Computed values

MS2 run on HfOHCl (Pmm2) finished: density of electronic states g(E) within roughly 0.2 eV on either side of the Fermi level = 0.510 states/eV per atom, average vF = 2.802 10⁵ m/s
DFT (PBE) run on Ti4CN3 (C2/m), -2% isotropic strain within the (010) plane finished: density of electronic states g(E) within roughly 0.2 eV on either side of the Fermi level = 0.367 states/eV per atom, strain energy = 15.00 meV per atom, mean in-plane normal stress in the tension-positive convention = -12.66 GPa
DFT (PBE) run on B4N2AsP (P1), under uniaxial strain of +2% in the [001] direction finished: density of electronic states g(E) within roughly 0.2 eV on either side of the Fermi level = 0.138 states/eV per atom, strain energy = 2.764 meV per atom, σ (uniaxial, tension positive) = 4.236 GPa
DFT (PBEsol) run on Ga4NPAs2 (R3m) finished: density of electronic states g(E) within roughly 0.2 eV on either side of the Fermi level = 0.071 states/eV per atom
DFT-LDA run on RbCuVN2 (P-4m2) finished: density of electronic states g(E) within roughly 0.2 eV on either side of the Fermi level = 0.504 states/eV per atom, highest spin magnetic moment among all atomic sites = 0.011 μB, spin polarization near the Fermi level = 7.39 %
DFT (PBEsol) run on CaCdSn2 (Amm2) finished: density of electronic states g(E) within roughly 0.2 eV on either side of the Fermi level = 0.392 states/eV per atom, average vF = 6.888 10⁵ m/s
DFT (PBE) run on copper indium selenide (R3m), -2.25% biaxial strain in (10-10), no Poisson relaxation finished: density of electronic states g(E) within roughly 0.2 eV on either side of the Fermi level = 0.122 states/eV per atom, strain energy = 9.806 meV per atom, mean in-plane normal stress in the tension-positive convention = -2.813 GPa
DFT (PBEsol) run on Ag2ZnPbS4 (I-42m), +1.2% isotropic strain within the (100) plane (remark: doubtful) finished: density of electronic states g(E) within roughly 0.2 eV on either side of the Fermi level = 0.274 states/eV per atom